{"compound": "Ti3MoGa2", "space_group": "Cmmm", "method": "DFT (PBEsol)", "elastic Debye temperature [K]": 426.4}
{"compound": "La4RhLi3", "space_group": "Pmm2", "system": "on the lattice of La4RhCu3", "method": "DFT (r2SCAN)", "elastic Debye temperature [K]": 115.7}
{"compound": "Zr5Tl", "space_group": "Amm2", "method": "PET-OMat-S (machine-learned potential)", "elastic Debye temperature [K]": 243.9}
{"compound": "MgSc2O", "space_group": "R-3m", "method": "DFT (PBEsol)", "elastic Debye temperature [K]": 468.5}
{"compound": "ordered Sn0.2Ge0.2Si0.6", "space_group": "C2/m", "method": "MACE-MPA-0 (machine-learned potential)", "elastic Debye temperature [K]": 341.6}
{"compound": "ordered Mg0.5Cd0.5S", "space_group": "P-4m2", "method": "DFT-LDA", "elastic Debye temperature [K]": 260.0}
{"compound": "Ti2NbAl", "space_group": "P4/mmm", "method": "DFT (PBEsol)", "elastic Debye temperature [K]": 415.7}
{"compound": "KZn2BO3F2", "space_group": "R32", "method": "DFT (PBEsol)", "elastic Debye temperature [K]": 271.8}